First-principles data

| formula | space group | case | functional | substitutional energy [eV] |
|---|---|---|---|---|
| ordered In0.75Ga0.25As0.625Sb0.375 | Cm, monoclinic | Sn_Sb center (site 2 of 3), sublattice concentration 1/6 | GGA-PBEsol | 0.7 |